{"formula": "CuC4N2H4Cl2", "sg": "C2/m", "xc": "rVV10", "remark": "doubtful", "hole effective mass m_h* harmonically averaged over directions [mₑ]": 1.931}